* TiWO5(100) surface (Pmn21, #31), 9.5 Å film: GGA-PBE theoretical band gap 1.24 eV
* rock-salt thorium monosulphide(110) surface, 8.0 Å film: DFT-LDA theoretical band gap 0.00 eV [experiment: bulk ThS (Fm-3m): band gap = 0 eV (a metal, no gap)]
* Zn3S2Se (Imm2), (010) surface, 5.8 Å film: GGA-PBEsol theoretical band gap 1.95 eV
* BiSbSTe2 (R3m, #160), atomically thin sheet, 1 layer: HSE03 theoretical band gap 1.58 eV
* CaGaGeH(11-20) surface (P3m1, #156), 8.3 Å film: PBE0@PBE theoretical band gap 1.71 eV
* chalcopyrite ZGP(110) surface (I-42d, #122), 5.8 Å film: HSE06@PBE theoretical band gap 0.91 eV [experiment: bulk ZnGeP2 (chalcopyrite, I-42d): band gap = 2.2 eV (298 K)]
* hafnium orthosilicate(010) surface (Cmmm, #65), 6.5 Å film: HSE06@PBE theoretical band gap 3.95 eV [experiment: bulk HfSiO4 (amorphous): band gap = 6.0 eV]
* Cs2AgInBrCl5 (I4mm, #107): WC theoretical band gap 0.54 eV